Task: estimate the r²SCAN+rVV10 result for iridarsenite (IrAs2).
Answer: magnetic moment 0.0 μB per atom

Task: estimate the r²SCAN result for the (210) surface of InGa3Ge2S2 in C2.
Answer: surface energy per unit area 0.7 J m-2

Task: estimate the r²SCAN result for Hf9Ta7N24 in C2.
Answer: magnetic moment 0.0 μB per atom

Task: estimate the r²SCAN result for Ti5AlSb3 in Cmcm.
Answer: atomic volume 18 Å³ per atom